Calculations on alpha-beryllium dihydride with Boltzmann equation in r2SCAN yield a wave-like tunneling fraction of the lattice thermal conductivity at 300 K calculated with r2SCAN of 3.67 %, a r2SCAN Boltzmann-transport lattice thermal conductivity anisotropy (highest/lowest direction) at 300 K of 1.65, a lowest directional κ_L at 300 K (r2SCAN, phonon BTE) of 11.11 W/(m·K), a mean phonon Γ/ω (r2SCAN, 300 K) of 2.5 % and an average κ_L at 300 K (BTE, r2SCAN) of 15.28 W/(m·K).